With PBEsol, we obtain for GaB₂N₂P [P3m1, trigonal] (remark: doubtful) an ε∞ (isotropic average) of 7.195 and a mean long-wavelength refractive index of 2.682.
With PBEsol, we obtain for Cd₃F₂Br₄ [I4/mmm, tetragonal] (+2.4% biaxial strain in the (001) plane) an ε∞ (isotropic average) of 3.333.
With PBE, we obtain for YGaN₂ [P3m1, trigonal] (+1.2% biaxial strain in the (0001) plane) (remark: doubtful) an ε∞ (isotropic average) of 7.444.
With PBEsol, we obtain for Cu₂CN₂ [I4/mmm, tetragonal] (remark: doubtful) an ε∞ (isotropic average) of 6.703 and a mean long-wavelength refractive index of 2.589.